DFT results

With ωB97X-D3(BJ), we obtain for gaseous InCpMe2 (name: (cyclopentadienyl)dimethylindium) a zero-point energy of 4.217 eV. With r²SCAN, we obtain for interstitial H in a non-crystalline In-Ga-Zn mixed oxide (In:Ga:Zn = 5:1:3 by moles of metal) (averaged over sites) (remark: a learned potential made the glass; not checked against measurements; leaves out levels buried in the valence band, so may be too shallow; some of its traps are shallow in r2SCAN, and may ionise in a larger cell) a filled Kohn-Sham defect level relative to the conduction band minimum (charge -1, as a hydroxyl beside two trapped electrons) of -0.05 eV. With LAK + Landauer transport, we obtain for the asymmetric 43.2° grain boundary (5 -8 4)/(-10 -2 1) (Σ35) in CsCl-type IrAl (remark: the same calculation in r2SCAN missed its lab check on pure metals' clean boundaries; a form of nearly equal energy has another resistance; may not be converged) a specific resistance of 8.88 fΩ m², a mean electron reflection probability (incident from the (5 -8 4) grain) of 71.6 %, a mean electron reflection probability (incident from the (-10 -2 1) grain) of 71.8 % and a Landauer conductance per area of 0.08073 ×10¹⁵ S/m². With r²SCAN, we obtain for hcp Ru Σ7 (0001) twist grain boundary containing Si (solute on the Ru site 3.2 Å away from the interface plane, boundary area of 1.33 nm² per solute atom) (remark: this method missed its lab check) a segregation energy from a substitutional site in bulk Ru (negative if bound) of 0.07 eV. With rev-vdW-DF2//r2SCAN+rVV10, we obtain for a-Al2O3 with surface OH (rearranged structure) after OH → Br exchange at 0.9 sites/nm² (surface area of 1.11 nm² per cell) (remark: one patch of a glass that a learned potential made) a shift of the vacuum level from the unmodified surface (against the potential deep in the slab) of 0.32 eV. With HSE, we obtain for substitutional Co on the Ga site (Co_Ga) in InGaZnO4 (IGZO) [P2/m] (Ga and Zn ordered in rows, charge 0, spin 2, about Cs symmetry, nucleus: Co with 5 O at 1.87 to 2.16 Å, part of the defect and with the most spin) (remark: transition-metal guests' couplings missed their lab check; the orbital term is left out, and may be large) a principal ⁵⁹Co hyperfine value (smallest in size) of -71.1 MHz, a principal ⁵⁹Co hyperfine value (middle in size) of -177 MHz, a principal ⁵⁹Co hyperfine value (largest in size) of -229 MHz and a core-polarization part of the isotropic ⁵⁹Co hyperfine coupling of -203 MHz. With rev-vdW-DF2, we obtain for an ordered monolayer of the silanetriol C11H26O3Si (O-H* + R-Si(OH)3 → O-Si(OH)2R* + H2O, R = undecyl) on α-cristobalite SiO2(101) surface with 4.9 single silanol groups per nm² (2.45 molecules/nm², 1 per cell) (remark: this kind of calculation missed its lab check; the silanes aren't cross-linked) a monolayer thickness (from the uncoated surface's top atom to the molecules', not counting H) of 7.5 Å. Calculations on the reaction [C6H6N]* + HfCp2Cl2 → Cl* + [C6H6N]Hf(C5H5)2Cl (HfCp2Cl2 = dichlorobis(cyclopentadienyl)hafnium) at a full inhibitor layer of aniline (bound by aniline + OH* → C6H6N* + H2O; 4.2 per nm²), less one molecule per cell, on amorphous HfO2 with 6.7 OH per nm² (1.19 nm² cell) with ωB97M-V//r2SCAN+rVV10 (remark: not checked against measurements; one patch of a glass that a learned potential made) yield a reaction energy (from the separated reactants to the adsorbed products) of -1.01 eV and a reaction energy (from the separated reactants to the separated products) of 0.40 eV. Calculations on an In atom (bonded to 5 O; 3.20 Å from the defect) at interstitial H (charge -1; as a hydroxyl; nearest metals In at 2.9 Å, In at 2.9 Å, In at 2.9 Å, In at 3.0 Å and In at 3.0 Å) in amorphous In2O3 with LAK on r2SCAN geometries (remark: such values missed their lab check, which had only other elements; a learned potential made the glass; it may ionize in a larger cell; metals trap two of the electrons, and in HSE06 such forms are almost never as stable as charge +1; includes a lasting rearrangement of the glass) yield a quadrupole coupling C_Q of ¹¹⁵In of -137 MHz. Calculations on randomly placed Cu vacancies in CuAl [C2/m] (3.0 per 100 lattice sites, or 6% of the Cu sites) with GGA-PBEsol yield a shortest distance from Cu to the nearest Cu of 2.50 Å, a shortest distance from Cu to the nearest Al of 2.35 Å and a shortest distance from Al to the nearest Al of 2.72 Å. Calculations on the reaction O-H* + SiMe2(NMe2)2 → O-SiMe2(NMe2)* + HNMe2 (SiMe2(NMe2)2 = bis(dimethylamino)dimethylsilane) on hydroxylated monoclinic ZrO2(-111), with 4.5 bridging OH per nm² (1.33 nm² cell) with HSE06-D3(BJ)//r2SCAN+rVV10 (remark: not checked against measurements) yield a reaction energy (from the separated reactants to the adsorbed products) of -2.28 eV, a reaction energy (from the separated reactants to the separated products) of -1.80 eV and a desorption energy of the gaseous product of 0.49 eV. With r2SCAN ΔSCF on r2SCAN+rVV10 geometries, we obtain for a Cl atom (in ClIn; bonded to In) of reacted InCl3 (split into ClIn (on Rh) and 2 × Cl (on Rh)) on bare Rh(111) slab (adsorbate coverage of 1.01 per nm²) (remark: its lab check passed, but had no case like this; other products may be lower; a charge-transfer final state, so the main line may lie higher) a core-level Cl 2p3/2 binding energy (from the Fermi level, calibrated to one measured line) of 197.96 eV. With r2SCAN+rVV10, we obtain for t-HfO2:Sc (P42/nmc) with 6.25% Sc on the cation sublattice and 1.56% charge-compensating V_O on the O sublattice (-1% biaxial strain relative to the polar phase's (001) plane, lowest-energy orientation for this phase, one Hf30Sc2O63 SQS cell) a density of 10.291 g/cm³ and an effective polar phonon frequency of 178 cm-1. Calculations on polar orthorhombic (Pca21) Hf0.5Zr0.5O2 with Ce on 6.25% of the cation sites ((111) film, 0% epitaxial strain, one Hf15Zr15Ce2O64 SQS supercell) with GGA-PBEsol (remark: not checked against measurements) yield a mean static permittivity (at fixed strain) of 25.6, a static permittivity normal to the film (at fixed strain) of 25.7, a mean optical permittivity of 5.50, a static permittivity along the long axis a (at fixed strain) of 22.3, a static permittivity along b (at fixed strain) of 28.0 and a static permittivity along the polar axis c (at fixed strain) of 26.5. Calculations on adsorbed SiCl on the (110) surface of tungsten (in-plane cell area 1.14 nm²) with optB88-vdW//rev-vdW-DF2 yield a mean formation energy per adsorbate (0.9 per nm², against SiH4(g), HCl(g) and H2(g)) of -2.49 eV, a mean formation energy per adsorbate (3.5 per nm², against SiH4(g), HCl(g) and H2(g)) of -2.57 eV, a mean formation energy per adsorbate (5.3 per nm², against SiH4(g), HCl(g) and H2(g)) of -2.50 eV, a mean formation energy per adsorbate (7.0 per nm², against SiH4(g), HCl(g) and H2(g)) of -2.46 eV, a mean formation energy per adsorbate (8.8 per nm², against SiH4(g), HCl(g) and H2(g)) of -2.27 eV and a mean formation energy per adsorbate (10.5 per nm², against SiH4(g), HCl(g) and H2(g)) of -2.11 eV. With r2SCAN+rVV10, we obtain for wurtzite AlN co-doped with Zn (16.7% of cation sites) and Zr (16.7% of cation sites) ((0001) film, +3% epitaxial strain, one Al32Zn8Zr8N48 SQS supercell) (remark: the same calculation in HSE06 missed its lab check) a computed band gap (counting any defect levels) of 2.04 eV. Calculations on substitutional Cd on the Al site (Cd_Al) in w-aluminum nitride (charge state -1, free-carrier scattering neglected, defect concentration 1 × 10²⁰ cm⁻³, directionally averaged) with PBEsol (partly with r2SCAN force constants) + T-matrix and Boltzmann transport (remark: the same calculation in r2SCAN missed its lab check on dopants that give free carriers; the defect's scattering is probably a little low; from a small supercell, whose images affect the defect strongly) yield a lattice thermal conductivity at 300 K (free paths limited by boundaries to 20 nm) of 28.0 W/(m K), a lattice thermal conductivity at 300 K (free paths limited by boundaries to 100 nm) of 57.3 W/(m K) and a lattice thermal conductivity at 300 K (free paths limited by boundaries to 1000 nm) of 86.2 W/(m K). Calculations on the reaction Ru(tmm)(CO)3 → Ru(tmm)(CO)2* + CO (Ru(tmm)(CO)3 = tricarbonyl(trimethylenemethane)ruthenium) at a full inhibitor layer of aniline (bound by aniline + OH* → C6H6N* + H2O; 4.2 per nm²), less one molecule per cell, on Cu2O(100) with a bridging OH density of 5.6 nm⁻², as a model of the native oxide on Cu (A = 1.43 nm², P = 10 Pa) with transition-state theory on r2SCAN+rVV10 (remark: not checked against measurements; from a constrained structure, not a true saddle; with estimated vibrations) yield a Arrhenius activation energy of the reaction from the adsorbed state (250 °C) of 1.67 eV, a log10 of the prefactor of the reaction from the adsorbed state in s⁻¹ (250 °C) of 12.4, a log10 of the rate constant of the reaction from the adsorbed state in s⁻¹ (250 °C) of -3.8, a log10 of the reverse rate constant in s⁻¹ (250 °C) of 12.0 and a log10 of the reaction probability per collision (250 °C) of -16.2. Calculations on Cu substituting for Al at the Σ3 (111)[1-10] symmetric tilt grain boundary in CsCl-type NiAl (areal solute density 1.76 atoms/nm²) with RPBE (remark: not checked against measurements; the solute's site lies off the boundary plane) yield a segregation energy from the same sort of site in bulk NiAl (negative if bound) (most stable site) of 0.02 eV. Calculations on a single gas-phase pair of neutral Sc and Lu atoms (lowest state identified, spin-unrestricted SCF) with scalar-relativistic r2SCAN yield an expectation value of S² (2.2 Å apart) of 6.03 and an expectation value of S² (2.4 Å apart) of 6.04. With BEEF-vdW on rescaled rev-vdW-DF2 geometries, we obtain for a single Ga-for-Mo substitution 3.1 Å under the terminating Si plane of tetragonal MoSi2(112) (remark: the same calculation in rev-vdW-DF2 missed its lab check on pure metals) a substitution energy (Ga taken from gaseous GaH3 minus 3/2 H2, Mo returned to solid Mo) of 1.95 eV and a segregation energy (from the like site 5.0 Å deep, negative if this site is favored) of -0.48 eV. With r²SCAN, we obtain for an In atom (bonded to 5 O; 3.65 Å from the defect) at interstitial H (charge +1; as a hydroxyl; nearest metals Zn at 2.7 Å, In at 2.7 Å, In at 2.9 Å, Zn at 3.0 Å and In at 3.2 Å) in a-In-Zn-O (cation ratio In:Zn = 2:1) (remark: not checked against measurements; a learned potential made the glass; without the cell's charged background, about 0.2 eV higher per unit of positive charge; with the core hole its sign may differ) an initial-state In 1s binding-energy shift (relative to its element's mean in the defect-free film) of -0.27 eV and an initial-state In 1s binding-energy shift (relative to the same atom without the defect) of -0.15 eV. Calculations on Cu migration by the vacancy mechanism in Al3Sc [Pm-3m] (on Al's site, paired with a vacancy of Al) with optB86b-vdW on r2SCAN geometries (remark: not checked against measurements; activation energies built on it missed their lab check) yield a migration barrier (in all three dimensions) of 1.03 eV and a top of the highest hop in which the guest moves (above the lowest guest-vacancy pair) of 1.03 eV. With r²SCAN, we obtain for single O adsorbate per surface cell on the Si-terminated (100) surface of fluorite CoSi2 (in-plane cell area 113 Å²) (remark: the bare face reconstructs in this cell) a mean Si-O bond length between added atoms and the substrate of 1.68 Å. With PBE0-D3(BJ)//ωB97X-D3(BJ), we obtain for the gas-phase dissociative ionization e⁻ + SnHMe2 → SnHMe + CH3⁺ + 2 e⁻ (remark: not checked against measurements) a thermochemical threshold energy at 0 K of 11.73 eV. Calculations on H atom transfer from adsorbed AlH2F to the Al-terminated Al3Ti(110) surface, leaving AlHF* with r2SCAN+rVV10//rev-vdW-DF2 (remark: the same calculation in rev-vdW-DF2 missed its lab check) yield an activation barrier from the adsorbed reactant of 0.42 eV and an energy of the transition state relative to the gas-phase reactant of -1.69 eV. Calculations on the reaction O-[C3H9Si]* + MoCl5 → O-MoCl4* + [C3H9Si]Cl at a full inhibitor layer of (dimethylamino)trimethylsilane (bound by SiMe3(NMe2) + H* → SiC3H9* + C2H7N; 2.5 per nm²) on a-Si2N2O surface with 1.7 NH2 nm⁻², 3.4 OH nm⁻² and 3.4 NH nm⁻² (A = 1.18 nm², P = 10 Pa) with transition-state theory on rev-vdW-DF2//r2SCAN+rVV10 (remark: not checked against measurements; from a constrained structure, not a true saddle; its edge-sharing tetrahedra may be unusually reactive; one patch of a glass that a learned potential made; the slab has a lower form; with estimated vibrations) yield a log10 of the rate constant of the reaction from the adsorbed state in s⁻¹ (400 °C) of -5.0. Calculations on gaseous BCl3(OMe2) (name: trichloro(dimethyl ether)boron) with binary-encounter-Bethe (BEB) theory on Hartree-Fock orbitals with an ωB97M-V threshold (remark: not checked against measurements) yield a total electron-impact ionization cross section at 12 eV of 0.288 Å², a total electron-impact ionization cross section at 15 eV of 2.03 Å², a total electron-impact ionization cross section at 20 eV of 5.83 Å², a total electron-impact ionization cross section at 30 eV of 11.6 Å², a total electron-impact ionization cross section at 50 eV of 16.6 Å² and a total electron-impact ionization cross section at 70 eV of 17.7 Å². Calculations on an O atom (bonded to 4 In at 2.07 to 2.23 Å; 6.7 Å into the amorphous In2O3 from the interface) in a stack of amorphous In2O3 capped with amorphous HfO2 with r2SCAN ΔSCF on HSE06 geometries (remark: atoms' shifts narrowly missed their lab check; one small model of the interface) yield a core-level O 1s binding-energy shift (relative to the mean line inside the amorphous In2O3) of 0.31 eV. With ωB97M-V/C-PCM//B3LYP-D4, we obtain for the cleavage of the Ge–H bond in the SiGe cluster model Ge(SiH3)F2–H by HF in aqueous solution (3 added explicit waters, c(etchant) = 1 mol/L, along the associative path) (remark: this method missed its lab check; the change with temperature is unreliable; ωB97M-V's barriers for Ge and SiGe are far above those from measured etch rates) a log10 of the Eyring rate per bond in s⁻¹ (80 °C, 1 mol/L of etchant) of -6.2. Calculations on the reaction Ru(EtCp)2 → C14H17Ru* + H* (by C-H scission; Ru(EtCp)2 = bis(ethylcyclopentadienyl)ruthenium) at a full inhibitor layer of 1,3-dimethylimidazol-2-ylidene (bound by IMe → C5H7N2* + ½ H2; 3.4 per nm²), less one molecule per cell, on Cu(111) (clean surface) (A = 1.48 nm² per cell) with rev-vdW-DF2//r2SCAN+rVV10 (remark: not checked against measurements) yield a reaction energy (from the separated reactants to the adsorbed products) of 0.37 eV. With PBEsol + Boltzmann transport with a constant mean free path, we obtain for LaAg2 [Imma] (r2SCAN-relaxed structure, a < b < c) (remark: the same calculation in r2SCAN missed its lab check; a component's sign depends on the scattering that is assumed) an ordinary weak-field Hall coefficient at 295 K (negative if electron-like) (field along a) of -3.11 ×10⁻¹⁰ m³/C, an ordinary weak-field Hall coefficient at 295 K (negative if electron-like) (field along b) of 0.394 ×10⁻¹⁰ m³/C, an ordinary weak-field Hall coefficient at 295 K (negative if electron-like) (field along c) of -0.060 ×10⁻¹⁰ m³/C and an ordinary weak-field Hall coefficient at 295 K (negative if electron-like) (averaged over directions) of -0.924 ×10⁻¹⁰ m³/C.